Calculated properties

r2SCAN+U predicts that Fe2OF3 (space group Amm2) has a main component Vzz of the EFG tensor at O of -4.73 ×10²¹ V/m², an O-site field-gradient asymmetry parameter of 0.03, a magnitude of e²qQ/h at the O site of 2.93 MHz and a highest nuclear quadrupole resonance frequency of oxygen of 0.879 MHz. r2SCAN predicts that CaYRhGe2 (space group C2/m) has a main component Vzz of the EFG tensor at Ca of -1.35 ×10²¹ V/m², a Ca-site field-gradient asymmetry parameter of 0.28, a magnitude of e²qQ/h at the Ca site of 1.33 MHz, a highest nuclear quadrupole resonance frequency of calcium of 0.283 MHz, a main component Vzz of the EFG tensor at Y of 0.62 ×10²¹ V/m² and an Y-site field-gradient asymmetry parameter of 0.28.